DFT results

HSE06 predicts that Cu₃KNa₂Te₃ [P-6m2, #187] has a calculated minimum direct energy gap of 1.72 eV.
r2SCAN gives As₃Ge₃Rb [Cmc2₁, #36] a mean atomic volume of 27.9 A^3/atom.
r²SCAN+rVV10 predicts that Sb₂SeTe [P3m1, #156] has a total magnetic moment per atom of 0.00 μB per atom.
HSE06 with spin-orbit coupling predicts that STl [P-62m, #189] has a calculated band gap of 1.41 eV. Experiment gives STl (I4/mcm) a band gap of 0.9 eV.
r2SCAN predicts that HfNiGa [P63/mmc] (no spin) has a volumetric mass density of 11.03 g/cm³, a crystal binding energy relative to isolated atoms of 5.19 eV atom⁻¹ and a density of states at the Fermi level of 0.76 per eV per atom.
HSEsol predicts that Br₅Pb₂Rb [I4/mcm, #140] has a total magnetic moment per atom of 0.00 μB per atom.
r²SCAN+U predicts that CoF₄ [P3, #143] (remark: the magnetic order is undecided) has a largest local moment of 3.16 Bohr magnetons, a magnetization of 0.14 T and an energy change from FM to the most stable non-FM ordering of -1 meV per magnetic atom.
r²SCAN+D4 gives BiFO [P31m, #157] an E_f of -1.83 eV atom⁻¹.
r2SCAN predicts that B₁₄W₃Zr₂ [P-6m2, #187] has a volumetric mass density of 8.60 g/cm³, a formation energy ΔEcp relative to the most competing phases of 72 meV per atom, a crystal binding energy relative to isolated atoms of 6.88 eV atom⁻¹ and a density of states at the Fermi level of 0.17 per eV per atom.
r2SCAN predicts that LiIrAs [Pnma] (no spin) has a mean atomic volume of 15.5 A^3/atom.
r²SCAN+rVV10 predicts that BaI₄Mg [I-42m, #121] has a total magnetic moment per atom of 0.00 μB per atom.
PBE gives BiCs [P2₁2₁2₁, #19] a total magnetic moment per atom of 0.00 μB per atom.
HSE06 gives GeO₆Pb₂Si [R-3, #148] a calculated band gap of 3.66 eV.
r2SCAN predicts that EuHfO3 [Imma] (remark: the magnetic order is undecided) has a total magnetic moment per atom of 1.40 μB per atom.
PBEsol predicts that Al₂Mg₃Ni₂O₈ [C2/m, #12] has a largest local moment of 1.26 Bohr magnetons, a magnetization of 0.00 T and an energy change from FM to the most stable non-FM ordering of -252 meV per magnetic atom.
PBE predicts that BiBrO₂Sr [Cmcm, #63] has an E_f of -1.94 eV atom⁻¹.
r²SCAN+rVV10 predicts that CaSi5P5F2 [R3m] has a mean atomic volume of 19.0 A^3/atom.
r²SCAN+rVV10 gives AlAs₄CsMn₄ [I-4m2, #119] an E_f of -0.51 eV atom⁻¹.
PBE predicts that Ag₂SeTe [P2₁2₁2₁, #19] has a total magnetic moment per atom of 0.00 μB per atom.
r²SCAN+rVV10 gives AgIn₂LiSe₄ [P222₁, #17] a mean atomic volume of 26.8 A^3/atom.
r2SCAN gives PtSiTh [I4₁md, #109] a volumetric mass density of 11.80 g/cm³, a crystal binding energy relative to isolated atoms of 6.69 eV atom⁻¹ and a density of states at the Fermi level of 0.71 per eV per atom.
r²SCAN+rVV10 gives SrRu2As2 [I4/mmm] a volumetric mass density of 7.48 g/cm³, a formation energy ΔEcp relative to the most competing phases of -105 meV per atom, a crystal binding energy relative to isolated atoms of 5.05 eV atom⁻¹ and a density of states at the Fermi level of 0.31 per eV per atom.
HSE06 predicts that Cs2Au4SbP [I-4m2] has a calculated minimum direct energy gap of 1.89 eV, a volumetric mass density of 6.46 g/cm³ and a formation energy ΔEcp relative to the most competing phases of -53 meV per atom.
r2SCAN gives BNi₅ [Cmcm, #63] a volumetric mass density of 8.74 g/cm³, a formation energy ΔEcp relative to the most competing phases of 67 meV per atom, a crystal binding energy relative to isolated atoms of 5.00 eV atom⁻¹ and a density of states at the Fermi level of 0.91 per eV per atom.
r2SCAN gives InLiSe₂ [R-3m, #166] a total magnetic moment per atom of 0.00 μB per atom.
PBE predicts that Cs₅GdS₄ [I222, #23] has a mean atomic volume of 45.9 A^3/atom.
r2SCAN predicts that LaP₅ [P2₁/m, #11] has a calculated band gap of 0.10 eV.
r2SCAN gives Ti4Se5 [P-1] a largest local moment of 1.00 Bohr magnetons, a magnetization of 0.00 T and an energy change from FM to the most stable non-FM ordering of -80 meV per magnetic atom.
r²SCAN+U+rVV10 gives NiO₄Sb₂ [P4₂/mbc, #135] a largest local moment of 1.70 Bohr magnetons, a magnetization of 0.00 T and an energy change from FM to the most stable non-FM ordering of -7 meV per magnetic atom.
PBE predicts that NaMn3Ru3P4 [P-6m2] has a mean atomic volume of 13.5 A^3/atom.
r²SCAN+U predicts that double perovskite FeIrLa₂O₆ has a total magnetic moment per atom of 0.00 μB per atom.
PBE gives Al₂LuO₆Y [P2₁/m, #11] a calculated minimum direct energy gap of 5.77 eV.